{"formula": "gas-phase reaction Ga(CH₃O)₂(CH₃) + CH₃OH → Ga(CH₃O)₃ + CH₄", "xc": "ωB97X-D3(BJ)", "Ga-O distance (new bond, first product) [angstrom]": 1.77, "Mayer bond index for the Ga-O bond formed in the first product": 1.11, "Hirshfeld charge of Ga in the first product [e]": 0.69, "new H–C bond length in the second product [angstrom]": 1.10, "Mayer's bond order for the new hydrogen-carbon bond in the second-listed product": 1.00}
{"formula": "gas-phase reaction Ga(CH₃)₃ + CH₃CH₂OH → Ga(CH₃CH₂O)(CH₃)₂ + CH₄", "xc": "ωB97X-D3(BJ)", "Ga-O distance (new bond, first product) [angstrom]": 1.80, "Mayer bond index for the Ga-O bond formed in the first product": 1.03, "Hirshfeld charge of Ga in the first product [e]": 0.56, "new H–C bond length in the second product [angstrom]": 1.10, "Mayer's bond order for the new hydrogen-carbon bond in the second-listed product": 1.00}